With PBEsol+D3(BJ), we obtain for the (11-20) surface of AlBN₂ in R3m, rhombohedral (8.5 Å film) an electron affinity of 2.6 eV.
Calculations on a Zn substitutional on Cu (ZnCu) (site 1 of 3) in Al₂CuRh in Pmm2, orthorhombic (1 in 6) with DFT (r2SCAN) yield a N(E) within ~0.4 eV of E_F of 0.292 states/eV per atom.
Calculations on a (11-20) surface slab of VSe (about 7 Å thick, with S for the outermost Se) with DFT (PBEsol) yield a mean distance to the closest neighbouring atom of 2.383 angstrom, a z_max − z_min of the atomic positions of 6.686 angstrom and a nearest-neighbor distance between a substituted site and the rest of the film of 2.350 angstrom.
With DFT (PBE), we obtain for a nanosheet of As₂Se₃ in C2/m, monoclinic (1 layer) an electron affinity of 4.3 eV.
Calculations on a neutral Y monovacancy (VY) in Ru₂YSi₂ in I4/mmm, tetragonal (25-atom cell) with DFT (PBEsol) yield an average outward relaxation of the first-neighbor shell around the defect of 0.000 angstrom and a displacement d_max of the most displaced host atom of 0.018 angstrom.
With MS2, we obtain for a sheet of 1T-SnSe2 in P-3m1 (1 layer) a theoretical energy gap of 1.1 eV. In the lab, bulk SnSe2 (P-3m1) shows a band gap of 1.02 eV.
With r2SCANh, we obtain for the (010) surface of TlVO3 in Pbcm (21.9 Å film) a valence band maximum below the vacuum level of 7.7 eV.
With DFT-LDA, we obtain for NbSeSBr2 in C2/m a theoretical direct band gap of 0.909 eV.